We ran LAK on BaO6PbSn2 [Fm-3m] and found that its B0 is 167 GPa.
When an AsCd2Cl(11-20) slab [R3m] (8.8 Å film) is calculated with HSE06 hybrid DFT, the ionisation energy is 5.57 eV.
We ran PBE+D3(BJ) on Te4TiZr [P2/m] and found that its atomic volume is 26.5 Å^3/atom.
We ran DFT (PBEsol) on AgAu4 [C2/m] and found that its minimum nearest-neighbour distance is 2.875 Å.
When Zn substituting for Ni (site 1 of 2) in Pt2Ni3 [C2/m] (1 in 18) is calculated with MACE-MPA-0 (machine-learned potential), the substitution energy E_sub is -0.75 eV.
When a MoP2(010) slab [Cmc21] (16.7 Å film) is calculated with revPBE, the workfunction is 4.71 eV.
When an O5Ta2(001) slab [C2/m] (13.8 Å film) is calculated with LAK, the electron affinity is 3.91 eV. When O5Ta2 (phase not stated) is measured, the electron affinity is 3.3 eV.
We ran PET-OMat-S (machine-learned potential) on Ni at the Fe position (Ni_Fe) in B2 CoFe [Pm-3m] (1 in 16) and found that its substitution energy E_sub is 0.20 eV.
When As at the Te position (As_Te) (site 2 of 4) in a sheet of BiSbSeTe2 (1 in 8) is calculated with DFT (PBE), the unit cell dimension a is 4.245 Å, the unit cell dimension b is 7.382 Å, the thickness t measured between outermost atomic centres is 7.441 Å, the ⟨d⟩ from the doped site to its 6 NNs is 3.044 Å and the per-atom area change ΔA/A0 is -1.139 %.
We ran SevenNet-0+D3(BJ) (machine-learned potential) on a NbO5P(100) slab [P4/nmm] (6.5 Å film) and found that its surface energy σ is 1.14 J m-2.
When a PtRu2(010) slab [Immm] (5.7 Å film) is calculated with BLYP (remark: doubtful: it includes the strain energy of another functional's geometry), the surface energy σ is 2.15 J m-2.
When an O4SiTi(100) slab [Cmmm] (15.7 Å film) is calculated with DFT (PBE), the ionisation energy is 7.48 eV.
We ran PET-MAD-S 1.6 (machine-learned potential) on a wurtzite TeZn(10-10) slab (15.1 Å film) and found that its surface energy σ is 0.31 J m-2. When TeZn (F-43m) is measured, the surface energy is 0.56 J/m² ((110) face, fracture energy, fracture experiments).
When GeNi2Pd4Sn2 [Pm] is calculated with TPSS (remark: doubtful: it includes the strain energy of another functional's geometry), the enthalpy of mixing ΔH_mix from the Amm2 end members Pd4Ni2Ge3 and Pd4Ni2Sn3 is 30.62 meV/atom.
When a two-dimensional crystal of S4Se2Zr3 [P-1] (2 layers) is calculated with vdW-DF-C09, the ionisation energy is 6.13 eV.
We ran r2SCAN meta-GGA on a neutral vacancy on the N sublattice (V_N) (site 2 of 3) in Al5As3GaN3 [P3m1] (48-atom cell, from the pure elements) and found that its formation energy is 3.56 eV.